DFT results

With r2SCAN, we obtain for trigonal VMoN2 in #149 a density of 7.815 g cm⁻³, an average nearest-neighbor distance of 2.091 angstrom, a unit cell dimension a of 4.853 angstrom, a lattice parameter c of 5.467 angstrom and an avg. NN distance at the V site (6 neighbors) of 2.088 angstrom.
With r2SCAN, we obtain for cubic Mo6RuAl in #200 a density of 9.598 g cm⁻³, an average nearest-neighbor distance of 2.540 angstrom, a unit cell dimension a of 4.956 angstrom and an avg. NN distance at the Ru site (12 neighbors) of 2.774 angstrom.
Calculations on hexagonal NiGa2Al6 in #189 with r2SCAN yield a density of 4.210 g cm⁻³, an average nearest-neighbor distance of 2.487 angstrom, a unit cell dimension a of 6.697 angstrom, a lattice parameter c of 3.655 angstrom and an avg. NN distance at the Ni site (9 neighbors) of 2.459 angstrom.
Calculations on orthorhombic B2Al2N3As in #35 with r2SCAN yield a density of 3.870 g cm⁻³, an average nearest-neighbor distance of 1.765 angstrom, a unit cell dimension a of 6.056 angstrom, a length of lattice vector b of 6.086 angstrom, a lattice parameter c of 4.482 angstrom and an avg. NN distance at the B site (4 neighbors) of 1.792 angstrom.
With HSE06, we obtain for monoclinic ordered In0.25Al0.75As0.25P0.25Sb0.5 in #8 a density of 4.262 g cm⁻³, an average nearest-neighbor distance of 2.518 angstrom, a unit cell dimension a of 15.53 angstrom, a length of lattice vector b of 4.224 angstrom, a lattice parameter c of 7.285 angstrom and a β (conventional cell) of 117.3 degrees.
Calculations on tetragonal ordered Al0.5Ga0.5Te in #123 with r2SCAN yield a density of 5.849 g cm⁻³, an average nearest-neighbor distance of 2.921 angstrom, a mean interatomic distance between gallium and its 6 nearest neighbouring atoms of 2.923 angstrom and a mean interatomic distance between aluminum and its 6 nearest neighbouring atoms of 2.923 angstrom.
With r2SCAN, we obtain for tetragonal TaRu3 in #139 a density of 13.81 g cm⁻³, an average nearest-neighbor distance of 2.731 angstrom, a unit cell dimension a of 3.862 angstrom, a lattice parameter c of 7.808 angstrom and an avg. NN distance at the Ta site (12 neighbors) of 2.741 angstrom.
Calculations on tetragonal MoNbCu3Al3 in #99 with r2SCAN yield a density of 6.719 g cm⁻³, an average nearest-neighbor distance of 2.617 angstrom, a unit cell dimension a of 3.771 angstrom, a lattice parameter c of 8.003 angstrom and an avg. NN distance at the Mo site (12 neighbors) of 2.730 angstrom.
With PBEsol, we obtain for triclinic Mg3Hf4Zr2 in #2 a density of 8.046 g cm⁻³, an average nearest-neighbor distance of 3.059 angstrom, a unit cell dimension a of 5.500 angstrom, a length of lattice vector b of 5.501 angstrom, a lattice parameter c of 7.854 angstrom and a mean interatomic distance between zirconium and its 12 nearest neighbouring atoms of 3.143 angstrom.
Calculations on tetragonal Co5SbTe2 in #139 with rVV10 yield a density of 7.951 g cm⁻³, an average nearest-neighbor distance of 2.541 angstrom, a unit cell dimension a of 3.759 angstrom, a lattice parameter c of 19.85 angstrom and an avg. 1NN shell distance (Co site) of 2.607 angstrom.
Calculations on cubic Sr3SnSe4 in #221 with PBEsol yield a density of 4.987 g cm⁻³, an average nearest-neighbor distance of 3.073 angstrom, a unit cell dimension a of 6.147 angstrom, a mean interatomic distance between tin and its 6 nearest neighbouring atoms of 3.073 angstrom and a mean interatomic distance between strontium and its 6 nearest neighbouring atoms of 3.073 angstrom.
Calculations on Na2ThBr5Cl in Cm with r2SCAN+D3(BJ) yield a density of 4.068 g cm⁻³, an average nearest-neighbor distance of 2.810 angstrom, a unit cell dimension a of 7.280 angstrom, a length of lattice vector b of 12.65 angstrom, a lattice parameter c of 6.321 angstrom and a β (conventional cell) of 91.00 degrees.
Calculations on trigonal ZrVS3Se in #156 with r2SCAN+rVV10 yield a density of 4.156 g cm⁻³, an average nearest-neighbor distance of 2.491 angstrom, a unit cell dimension a of 3.533 angstrom, a lattice parameter c of 11.73 angstrom and an avg. NN distance at the V site (6 neighbors) of 2.475 angstrom.
With r2SCAN, we obtain for CdTe in P63/mmc a density of 6.971 g cm⁻³, an average nearest-neighbor distance of 3.058 angstrom, a unit cell dimension a of 4.319 angstrom, a lattice parameter c of 7.078 angstrom and an avg. NN distance at the Cd site (6 neighbors) of 3.058 angstrom. Measurements on CdTe (F-43m) find a density of 5.854 g/cm³ (given as specific gravity).
Calculations on tetragonal Mn2Pt3 in #139 with PBEsol (remark: not the ground state) yield a density of 16.04 g cm⁻³, an average nearest-neighbor distance of 2.641 angstrom, a unit cell dimension a of 2.819 angstrom, a lattice parameter c of 18.11 angstrom and an avg. NN distance at the Mn site (12 neighbors) of 2.710 angstrom.
Calculations on HgBe3STe3 in Amm2 with PBEsol yield a density of 5.875 g cm⁻³, an average nearest-neighbor distance of 2.313 angstrom, a unit cell dimension a of 4.002 angstrom, a length of lattice vector b of 7.976 angstrom, a lattice parameter c of 11.38 angstrom and an avg. 1NN shell distance (Be site) of 2.317 angstrom.
Calculations on trigonal Al3PAsSb in #156 with r2SCAN yield a density of 3.540 g cm⁻³, an average nearest-neighbor distance of 2.461 angstrom, a unit cell dimension a of 4.082 angstrom, a lattice parameter c of 20.06 angstrom and an avg. NN distance at the Al site (4 neighbors) of 2.505 angstrom.
Calculations on BaScF5 in P4/mmm with r2SCAN yield a density of 5.097 g cm⁻³, an average nearest-neighbor distance of 2.307 angstrom, a unit cell dimension a of 3.690 angstrom, a lattice parameter c of 6.635 angstrom and an avg. NN distance at the Sc site (8 neighbors) of 2.186 angstrom.
Calculations on tetragonal CaTi2Pt3 in #123 with PBEsol yield a density of 11.52 g cm⁻³, an average nearest-neighbor distance of 2.727 angstrom, a unit cell dimension a of 3.193 angstrom, a lattice parameter c of 10.20 angstrom and an avg. 1NN shell distance (Pt site) of 2.796 angstrom.
Calculations on orthorhombic ordered In0.5Al0.5P0.5Sb0.5 in #17 with PBEsol yield a density of 4.541 g cm⁻³, an average nearest-neighbor distance of 2.520 angstrom, a unit cell dimension a of 5.990 angstrom, a length of lattice vector b of 6.009 angstrom, a lattice parameter c of 5.986 angstrom and an avg. NN distance at the P site (4 neighbors) of 2.508 angstrom.
Calculations on tetragonal Mg3Y2Mn in #123 with PBEsol yield a density of 3.626 g cm⁻³, an average nearest-neighbor distance of 3.069 angstrom, a unit cell dimension a of 3.425 angstrom, a lattice parameter c of 11.93 angstrom and an avg. NN distance at the Mn site (8 neighbors) of 2.853 angstrom.
With r2SCAN, we obtain for Zn2STe in I-42d a density of 5.088 g cm⁻³, an average nearest-neighbor distance of 2.428 angstrom, a unit cell dimension a of 5.750 angstrom, a lattice parameter c of 11.47 angstrom and an avg. NN distance at the Zn site (4 neighbors) of 2.495 angstrom.
Calculations on orthorhombic CoNi3Cu2Sn2 in #69 with PBEsol yield a density of 9.775 g cm⁻³, an average nearest-neighbor distance of 2.590 angstrom, a unit cell dimension a of 7.079 angstrom, a length of lattice vector b of 7.562 angstrom, a lattice parameter c of 7.610 angstrom and a mean interatomic distance between nickel and its 12 nearest neighbouring atoms of 2.623 angstrom.
With r2SCAN, we obtain for tetragonal Mg4RhCd in #123 a density of 4.574 g cm⁻³, an average nearest-neighbor distance of 2.843 angstrom, a unit cell dimension a of 3.265 angstrom, a lattice parameter c of 10.64 angstrom and an avg. NN distance at the Cd site (8 neighbors) of 2.996 angstrom.
With r2SCAN, we obtain for hexagonal Sc3N in #193 a density of 3.223 g cm⁻³, an average nearest-neighbor distance of 2.207 angstrom, a unit cell dimension a of 5.681 angstrom, a lattice parameter c of 5.488 angstrom and an avg. NN distance at the N site (6 neighbors) of 2.207 angstrom.
Calculations on orthorhombic Ag2MgGeS2Te2 in #42 with r2SCAN yield a density of 4.898 g cm⁻³, an average nearest-neighbor distance of 2.450 angstrom, a unit cell dimension a of 8.221 angstrom, a length of lattice vector b of 8.636 angstrom, a lattice parameter c of 12.07 angstrom and an avg. NN distance at the Mg site (4 neighbors) of 2.671 angstrom.
With r2SCAN, we obtain for monoclinic VTaGe4 in #12 a density of 9.432 g cm⁻³, an average nearest-neighbor distance of 2.683 angstrom, a unit cell dimension a of 8.974 angstrom, a length of lattice vector b of 3.320 angstrom, a lattice parameter c of 6.645 angstrom and a β (conventional cell) of 111.7 degrees.
Calculations on tetragonal CaEu2Zn2Ga in #107 with PBEsol yield a density of 6.269 g cm⁻³, an average nearest-neighbor distance of 3.141 angstrom, a unit cell dimension a of 5.145 angstrom, a lattice parameter c of 21.79 angstrom, a mean interatomic distance between calcium and its 8 nearest neighbouring atoms of 3.144 angstrom and a mean interatomic distance between europium and its 8 nearest neighbouring atoms of 3.151 angstrom.
With PBEsol, we obtain for monoclinic Ta8Zr3Nb in #12 a density of 13.43 g cm⁻³, an average nearest-neighbor distance of 2.822 angstrom, a unit cell dimension a of 9.409 angstrom, a length of lattice vector b of 9.399 angstrom, a lattice parameter c of 5.590 angstrom and a β (conventional cell) of 114.9 degrees.
Calculations on Sn2Au4SbBi in I4/mmm with PBEsol yield a density of 12.13 g cm⁻³, an average nearest-neighbor distance of 2.828 angstrom, a unit cell dimension a of 5.704 angstrom, a lattice parameter c of 11.41 angstrom and an avg. NN distance at the Sn site (6 neighbors) of 2.853 angstrom.
Calculations on Mg5Ti3 in I4/mmm with r2SCAN yield a density of 2.795 g cm⁻³, an average nearest-neighbor distance of 2.933 angstrom, a unit cell dimension a of 4.143 angstrom, a lattice parameter c of 18.36 angstrom and an avg. 1NN shell distance (Ti site) of 3.152 angstrom.
Calculations on trigonal Nb3SnS8 in #164 with r2SCAN+D3(BJ) yield a density of 4.327 g cm⁻³, an average nearest-neighbor distance of 2.484 angstrom, a unit cell dimension a of 7.107 angstrom, a lattice parameter c of 5.737 angstrom, a mean interatomic distance between tin and its 6 nearest neighbouring atoms of 2.578 angstrom and a mean interatomic distance between niobium and its 6 nearest neighbouring atoms of 2.482 angstrom.